DFT results

According to PBEsol ΔSCF on r2SCAN+rVV10 geometries, a surface Ga atom (bonded to 5 O, and to Cl of the adsorbate; 1.8 Å below the adsorbate-free surface's top heavy atom) beside reacted SiMe3Cl (split into C3H9Si (on O) and Cl (on Ga)) on (010)-oriented β-Ga2O3 with a hydroxylated surface (terminal OH: 5.8 × 10¹⁴ cm⁻², bridging OH: 5.8 × 10¹⁴ cm⁻²) (surface concentration Γ = 0.73 nm⁻²) (remark: its lab check passed, but had no case like this; its calibration, in a metal, may not carry over; other products may be lower) has a Ga 2p3/2 core-level binding energy (CLBE, from the surface's pre-adsorption vacuum level, aligned to one measured peak) of 1122.27 eV.